Within vdW-DF2, a Ge dopant on a N site in Lu₂C₃N₆ (R32, rhombohedral) (1 in 18) (remark: doubtful: it includes the strain energy of another functional's geometry) is found to have a substitution energy of 3.98 eV. Within DFT (PBEsol), Pt substituting for Co (12-fold site) in Co21B6Sn2 (Fm-3m) (1 in 21) is found to have a substitution energy of 0.07 eV.